Formula & Space group & System & Method & Near-Fermi-level density of states (DOS, window half-width ≈ 0.2 eV) [states/eV per atom] \\
\hline
HfTe$_{2}$ & P$\bar{3}$m1 & two-dimensional (2D) nanosheet, 4L & vdW-DF-cx & 0.289 \\
β-MoGe2 & I4/mmm & (001) surface, 8.2 Å film & GGA-PBE & 0.690 \\
PbSnSSe & P3m1 & - & GGA-PBE & 0.078 \\
CoNi$_{2}$Si$_{6}$ & Immm & - & r²SCAN & 0.121 \\